Task: estimate the PBE result for tetragonal BaTiO3 (P4mm) (+1.6% uniaxial strain along [001], other dimensions held).
Answer: mean electron effective mass 0.67 m_e
When unstrained BaTiO3 (P4mm) is measured, the electron mass is 6.5 m_e.

Task: estimate the LDA result for HfGeTi2O8 (Pmm2) (+0.75% shear deformation between [010] and [001]).
Answer: mean electron effective mass 0.57 m_e

Task: estimate the r²SCAN result for the scandium indium oxide ScInO3 (R32).
Answer: mean electron effective mass 0.37 m_e

Task: estimate the rev-vdW-DF2 result for a sheet of Hf2SSe3 (remark: doubtful).
Answer: mean electron effective mass 0.38 m_e

Task: estimate the PBE result for titanium orthosilicate (F-43m) (+2.4% shear deformation between [110] and [001]) (remark: doubtful).
Answer: mean electron effective mass 3.83 m_e

Task: estimate the PBEsol result for ordered In0.5Al0.5N (Cm).
Answer: mean electron effective mass 0.17 m_e

Q: What does LDA give for ordered Hg0.25Zn0.75Te (Amm2) (-3% strain along [010], no Poisson relaxation)?
A: The mean electron effective mass is 0.07 m_e.

Q: What does rev-vdW-DF2 give for h-BN (P63/mmc) (at 3 GPa)?
A: The mean electron effective mass is 0.44 m_e.

Q: What does PBEsol give for the gallium aluminum antimonide GaAl2Sb3 (I-4m2) (-1% [001] uniaxial strain)?
A: The mean electron effective mass is 0.08 m_e.

Q: What does PBEsol give for Al3In2P3As2 (R3m) ((0001) in-plane biaxial strain of +1.6%)?
A: The mean electron effective mass is 0.10 m_e.

Task: estimate the PBEsol result for phenacite-type germanium(IV) nitride ((0001) in-plane biaxial strain of -0.5%).
Answer: mean electron effective mass 0.25 m_e

Task: estimate the PBEsol result for Ge2SnSiO8 (Pm) (+0.5% biaxial strain in the (001) plane).
Answer: mean electron effective mass 0.25 m_e

Task: estimate the r²SCAN result for the indium gallium aluminum phosphide In3Ga2Al3P8 (Cm) ((001) in-plane biaxial strain of +0.75%) (remark: doubtful).
Answer: mean electron effective mass 0.43 m_e

Task: estimate the PBEsol result for LaSb5O12 (R-3m) ((0001) in-plane biaxial strain of +0.5%).
Answer: mean electron effective mass 1.34 m_e

Q: What does PBE give for ZrSiC2 (P63mc)?
A: The mean electron effective mass is 0.48 m_e.

Task: estimate the vdW-DF result for Zn2GeSiN4 (Pc).
Answer: mean electron effective mass 0.28 m_e

Q: What does r²SCAN give for the magnesium zinc oxide MgZn2O3 (Imm2) (under 20 GPa pressure)?
A: The mean electron effective mass is 0.29 m_e.

Task: estimate the mBJ result for GeSi2O6 (C2) ((001) in-plane biaxial strain of +1%).
Answer: mean electron effective mass 0.65 m_e

Q: What does TPSS give for the strontium hafnium tin oxide Sr2HfSnO6 (C2/m)?
A: The mean electron effective mass is 0.38 m_e.

Q: What does AM05 give for the yttrium scandium indium nitride YScInN3 (P3m1) (+3.6% shear deformation between [11-20] and [0001]) (remark: doubtful)?
A: The mean electron effective mass is 0.48 m_e.

Q: What does PBE give for beryllium carbide (Fm-3m) (-1.5% [111] uniaxial strain)?
A: The mean electron effective mass is 0.30 m_e.

Q: What does PBE+D3(BJ) give for ordered MoS1.5Te0.5 (Imm2) (under 2 GPa pressure) (remark: doubtful)?
A: The mean electron effective mass is 0.64 m_e.

Task: estimate the PBE result for the indium scandium oxide InSc3O6 (R-3).
Answer: mean electron effective mass 0.55 m_e

Q: What does r²SCAN give for thiogallate-type cadmium thioaluminate ((110) in-plane biaxial strain of -1.2%)?
A: The mean electron effective mass is 0.30 m_e.

Task: estimate the PBEsol result for CdBaAsF (P4/nmm).
Answer: mean electron effective mass 0.24 m_e

Task: estimate the PBEsol result for the silver indium cobalt oxide Ag3In2CoO6 (C2/m).
Answer: mean electron effective mass 0.41 m_e

Q: What does r2SCAN+D3(BJ) give for tantalum(V) oxybromide (C2/m)?
A: The mean electron effective mass is 1.99 m_e.

Task: estimate the mBJ result for Ga6PAs4Sb (R3).
Answer: mean electron effective mass 0.09 m_e

Task: estimate the PBEsol result for MgCd2ZnS4 (Pm) (+2.4% biaxial strain in the (001) plane).
Answer: mean electron effective mass 0.16 m_e

Q: What does PBE give for K3SbS4 (Cmc21) (-1% biaxial strain in the (001) plane)?
A: The mean electron effective mass is 0.58 m_e.

Task: estimate the PBE+D3(BJ) result for ordered Ge1.5Si1.5N4 (R3) ((0001) in-plane biaxial strain of +1%).
Answer: mean electron effective mass 0.32 m_e

Task: estimate the PBE+D3(BJ) result for Mg2Zn2OF6 (Pmmn).
Answer: mean electron effective mass 0.44 m_e